compound & symmetry & theory & DOS within ~0.4 eV of EF [states/eV per atom] \\
\hline
ReMo3S4Te4 & Pm, #6 & PBE+D3(BJ) & 0.250 \\